Simulation summary

We ran r2SCAN meta-GGA on TaS2 (P21/c, no. 14) and found that its average nearest-neighbor distance at the 3-coordinate S site is 2.471 Å. We ran r2SCAN+D3(BJ) on InGa2S3 (C2/m) and found that its average nearest-neighbor distance at the 3-coordinate S site is 2.406 Å. When ZrTaSn2S8 (P2/m) is calculated with r2SCAN+D3(BJ), the average nearest-neighbor distance at the 3-coordinate S site is 2.553 Å. When SO2 (Cc) is calculated with HSE06+D3, the average nearest-neighbor distance at the 3-coordinate S site is 1.904 Å. We ran r2SCAN meta-GGA on AuS (P21/c) and found that its average nearest-neighbor distance at the 3-coordinate S site is 2.366 Å. We ran r2SCAN+D3(BJ) on TaSn2Pt2S10 (C2/m, no. 12) and found that its average nearest-neighbor distance at the 3-coordinate S site is 2.481 Å. We ran rev-vdW-DF2 on Mo2VS6 (C2/m, no. 12) and found that its average nearest-neighbor distance at the 3-coordinate S site is 2.406 Å. When NiWS4 (P2/c, no. 13) is calculated with r2SCAN meta-GGA, the average nearest-neighbor distance at the 3-coordinate S site is 2.335 Å. We ran r2SCAN+rVV10 on VMo2PtS8 (P2/m, no. 10) and found that its average nearest-neighbor distance at the 3-coordinate S site is 2.403 Å. When CaS2O5 (C2/c, no. 15) is calculated with DFT (PBEsol), the average nearest-neighbor distance at the 3-coordinate S site is 1.574 Å.